trigonal K3I2Br (P-3m1) by HSE06 -> calculated band gap 4.94 eV